formula & system & theory & remark & result \\
\hline
reaction Ru(chd)(CO)3* → Ru(CO)3* + chd* on Ru(0001) precovered with 7.5 H per nm² & 1.59 nm² cell, chd: 1,3-cyclohexadiene & optB88-vdW//rev-vdW-DF2 & the same calculation in rev-vdW-DF2 missed its lab check on clean surfaces' barriers; DFT didn't follow the whole path & activation energy (E_a) relative to the adsorbed reactant state 1.55 eV; transition-state energy referenced to the vapor-phase reactant -1.68 eV \\
the reaction Mo(CH3C(O)CC(CH3)O)(acac)2* → Mo(acac)2* + CH3C(O)CC(CH3)O* on Mo(110) & acac: acetylacetonate & r²SCAN+rVV10//rev-vdW-DF2 & the same calculation in rev-vdW-DF2 missed its lab check & activation energy (E_a) relative to the adsorbed reactant state 0.68 eV \\
the reaction Rh(CH2CHCH)(CO)2* → Rh(CO)2* + CH2CHCH* on Rh(111) precovered with 9.9 O per nm² & 1.01 nm² cell & RPBE//rev-vdW-DF2 & the layer rearranges into a higher form than its reference, and a lower one may exist; the search may have missed a lower arrangement of the layer & activation energy (E_a) relative to the adsorbed reactant state 1.34 eV; reverse barrier height, E_b,rev, from products at infinite separation on the surface 1.60 eV \\